DFT results

| compound | system | theory | remark | result |
|---|---|---|---|---|
| wurtzite-structure GaN with 4.17% of its cation sites occupied by Sc | zero stress, single Ga₄₆Sc₂N₄₈ SQS, monodomain state | r2SCAN+rVV10 | not checked against measurements | piezoelectric stress constant e33 0.87 C m⁻²; piezoelectric stress constant e31 -0.45 C m⁻²; piezoelectric stress constant e15 -0.31 C m⁻²; e31,f -0.69 C m⁻² |
| wurtzite AlN with Sr on 8.33% of the cation sites and Ge on 8.33% of the cation sites | stress-free, one quasi-random Al40Sr4Ge4N48 cell, single domain | r2SCAN+rVV10 | not checked against measurements | piezoelectric stress constant e33 1.32 C m⁻²; piezoelectric stress constant e31 -0.44 C m⁻²; piezoelectric stress constant e15 -0.40 C m⁻²; e31,f -0.86 C m⁻² |
| wurtzite GaN with In on 16.7% of the cation sites | (0001) film at -2% biaxial strain, one quasi-random Ga40In8N48 cell, single domain | LDA | not checked against measurements | piezoelectric stress constant e33 0.68 C m⁻²; piezoelectric stress constant e31 -0.69 C m⁻²; piezoelectric stress constant e15 -0.45 C m⁻²; e31,f -0.88 C m⁻² |
| Pca2₁ ZrO₂ with 6.25% Ce on the cation sites | film orientation (001), biaxial strain +1%, alloy model: one Zr₃₀Ce₂O₆₄ SQS, domain state: single, tensor axes: 1 = long axis, 3 = P direction from the fluorite reference | r2SCAN | not checked against measurements | piezoelectric stress constant e33 -1.90 C m⁻²; piezoelectric stress constant e31 -2.59 C m⁻²; piezoelectric stress constant e32 -2.05 C m⁻²; piezoelectric stress constant e15 -0.42 C m⁻²; piezoelectric stress constant e24 0.65 C m⁻² |
| wurtzite-structure Al₀.₇₅Sc₀.₂₅N with 8.33% of its cation sites occupied by Y | (0001) monodomain film, in-plane biaxial strain -3%, a single quasi-random Al₃₂Sc₁₂Y₄N₄₈ configuration | LDA | not checked against measurements | piezoelectric stress constant e33 1.80 C m⁻²; piezoelectric stress constant e31 -0.83 C m⁻²; piezoelectric stress constant e15 -0.57 C m⁻²; e31,f -1.76 C m⁻² |
| Li-Si co-doped wurtzite GaN with 12.5% Li and 25% Si on the cation sites | zero stress, single Ga₃₀Si₁₂Li₆N₄₈ SQS, monodomain state | HSE06 | not checked against measurements | piezoelectric stress constant e33 0.75 C m⁻²; piezoelectric stress constant e31 -0.36 C m⁻²; piezoelectric stress constant e15 -0.24 C m⁻²; e31,f -0.54 C m⁻² |
| wurtzite GaN with Be on 16.7% of the cation sites and Ti on 16.7% of the cation sites | stress-free, one quasi-random Ga32Be8Ti8N48 cell, single domain | r2SCAN | not checked against measurements | piezoelectric stress constant e33 1.11 C m⁻²; piezoelectric stress constant e31 -0.25 C m⁻²; piezoelectric stress constant e15 -0.10 C m⁻²; e31,f -0.64 C m⁻² |
| wurtzite GaN with Sb on 33.3% of the cation sites | stress-free, one quasi-random Ga32Sb16N48 cell, single domain | HSE06 | not checked against measurements; functionals disagree widely | piezoelectric stress constant e33 -2.18 C m⁻² |
| Mg-Zr co-doped wurtzite AlN with 12.5% Mg and 12.5% Zr on the cation sites | zero stress, single Al₃₆Mg₆Zr₆N₄₈ SQS, monodomain state | PBEsol | not checked against measurements | piezoelectric stress constant e33 2.58 C m⁻²; piezoelectric stress constant e31 -0.78 C m⁻²; piezoelectric stress constant e15 -0.30 C m⁻²; e31,f -2.16 C m⁻² |
| polar o-phase ZrO₂ (Pca2_1) doped with Y on 6.25% of cation sites, with 1.56% of the O sites vacant for charge compensation and a further 3.12% vacant uncompensated | unstressed, one Zr₃₀Y₂O₆₁ special quasi-random structure, single-domain, long axis labelled 1, positive 3 along the polarization relative to the fluorite parent phase | r2SCAN+rVV10 | not checked against measurements | piezoelectric stress constant e33 -1.70 C m⁻²; piezoelectric stress constant e31 -1.02 C m⁻²; piezoelectric stress constant e32 -1.56 C m⁻²; piezoelectric stress constant e15 -0.12 C m⁻²; piezoelectric stress constant e24 0.71 C m⁻² |
| polar orthorhombic (Pca21) HfO2 with Sc on 6.25% of the cation sites and compensating vacancies on 1.56% of the O sites | stress-free, one quasi-random Hf30Sc2O63 cell, single domain, axis 1 the long one and 3 along the polarization as counted from fluorite | HSE06 | not checked against measurements | piezoelectric stress constant e33 -1.15 C m⁻²; piezoelectric stress constant e31 -1.65 C m⁻²; piezoelectric stress constant e32 -1.30 C m⁻²; piezoelectric stress constant e15 -0.27 C m⁻²; piezoelectric stress constant e24 0.52 C m⁻² |
| Be-Hf co-doped wurtzite AlN with 12.5% Be and 12.5% Hf on the cation sites | zero stress, single Al₃₆Be₆Hf₆N₄₈ SQS, monodomain state | HSE06 | not checked against measurements | piezoelectric stress constant e33 2.15 C m⁻²; piezoelectric stress constant e31 -0.77 C m⁻²; piezoelectric stress constant e15 -0.20 C m⁻²; e31,f -1.75 C m⁻² |
| polar orthorhombic (Pca21) ZrO₂ with La on 6.25% of the cation sites and compensating vacancies on 1.56% of the O sites | film orientation (001), biaxial strain -2%, alloy model: one Zr₃₀La₂O₆₃ SQS, domain state: single, tensor axes: 1 = long axis, 3 = P direction from the fluorite reference | r2SCAN+rVV10 | not checked against measurements; functionals disagree widely | piezoelectric stress constant e33 -0.92 C m⁻² |
| polar orthorhombic (Pca21) HfO2 with N on 3.12% of the anion sites and F on 3.12% of the anion sites | unstressed Hf₃₂O₆₀N₂F₂ supercell, single-domain, long axis labelled 1, positive 3 along the polarization relative to the fluorite parent phase | LDA | not checked against measurements | piezoelectric stress constant e33 -1.17 C m⁻²; piezoelectric stress constant e31 -1.20 C m⁻²; piezoelectric stress constant e32 -1.27 C m⁻²; piezoelectric stress constant e15 -0.16 C m⁻²; piezoelectric stress constant e24 0.65 C m⁻² |
| polar orthorhombic (Pca21) Hf₀.₅Zr₀.₅O₂ with Lu on 6.25% of the cation sites and compensating vacancies on 1.56% of the O sites | film orientation (111), biaxial strain 0%, alloy model: one Hf₁₅Zr₁₅Lu₂O₆₃ SQS, domain state: single, tensor axes: 1 = long axis, 3 = P direction from the fluorite reference | r2SCAN | not checked against measurements | piezoelectric stress constant e33 -1.11 C m⁻²; piezoelectric stress constant e31 -1.48 C m⁻²; piezoelectric stress constant e32 -1.46 C m⁻²; piezoelectric stress constant e15 -0.22 C m⁻²; piezoelectric stress constant e24 0.66 C m⁻² |
| wurtzite-structure AlN with 16.7% of its cation sites occupied by La | (0001) monodomain film, in-plane biaxial strain 0%, a single quasi-random Al₄₀La₈N₄₈ configuration | r2SCAN+rVV10 | not checked against measurements | piezoelectric stress constant e33 1.17 C m⁻²; piezoelectric stress constant e31 -0.59 C m⁻²; piezoelectric stress constant e15 -0.57 C m⁻²; e31,f -0.98 C m⁻² |